[LAK] NbInS4 (R-3m), pressurized to 5 GPa (remark: doubtful): DOS near E_F (about ±0.2 eV) = 0.438 states/eV per atom